Ca₂SnTe₃ [Immm], uniaxial strain ∥ [010]: +2% | HSE06 | calculated energy gap 1.54 eV
Sr₂As₂O₂Te₂Se [C2/m] | HSE06 | calculated energy gap 1.16 eV
HfVS₂Se₂ [P2/m] | HSE06+D3(BJ) | calculated energy gap 0.00 eV
1T-SiTe₂ [P-3m1], uniaxial strain ∥ [11-20]: +1% | HSE06+D3(BJ) | calculated energy gap 0.00 eV